Computed values

- Ra4TeSeF4 in Cmmm, orthorhombic: sX-LDA mean atomic volume 26.1 Å³ per atom